DFT results

Crystal & Space group & Case & Method & Remark & Result & observed \\
\hline
orthorhombic CdGeO$_2$ & #62 & - & rev-vdW-DF2 & - & hole effective mass (harmonic mean over directions) 1.158 m0 & - \\
trigonal Sn$_4$S$_3$Se$_3$Te$_2$ & #156 & - & PBE+D3(BJ) & - & crystallographic density D$_x$ 5.983 g/cc; average nearest-neighbor distance ⟨d$_{NN}$⟩ 2.770 Å; a-axis length 3.724 Å; lattice parameter c 24.57 Å; mean bond length between the Sn site and its 6 nearest neighbours 2.850 Å & - \\
Pb2ZrSnSe6 & Cm & +1.5% shear strain between [100] and [010] & DFT-PBEsol & - & CBM effective mass 0.52 m0 & - \\
orthorhombic GeSi$_2$O$_6$ & #21 & +1% uniaxial strain parallel to [010] & DFT-PBE & - & calculated E$_g$ 4.45 eV & - \\
tetragonal Hf$_3$Zr$_4$C$_2$N$_5$ & #107 & - & PET-MAD-S 1.6 (machine-learned potential) & - & bulk modulus K 211 GPa & - \\
hexagonal ZrTa$_8$AlC$_6$ & #187 & +0.8% (0001) biaxial strain & SevenNet-l3i5 (machine-learned potential) & - & V/N 13.5 Å3/atom & - \\
tetragonal ordered Zr$_{0.75}$Hf$_{0.25}$O$_2$ & #115 & +3% (110) biaxial strain & DFT-PBEsol & - & ε$_{zz}$ (z normal to the (110) plane) -1.276 % & - \\
Na2CdSnS4 & I-42m & - & HSE06@PBE & - & calculated direct gap E$_g$,dir 3.119 eV & - \\
CuCo7 & P4/mmm & - & DFT-PBEsol & - & formation energy from the elements 0.07 eV per atom & - \\
GaP & R-3m & - & DFT-PBE & doubtful & low-frequency dielectric constant 14.0 & GaP (zincblende, F-43m): static permittivity = 11.1 (298 K) \\
Ba2TiTaO6 & P4/mmm & +2.4% uniaxial strain along [001] & DFT (r2SCAN) & - & mean strain normal to the load axis -0.513 % & - \\
double perovskite BYNO & - & fixed Ba$_2$ScNbO$_6$ cell & RPBE & - & minimum optical phonon frequency ω$_{min}$ at the Γ point (imaginary modes negative) -96.57 cm⁻¹ & - \\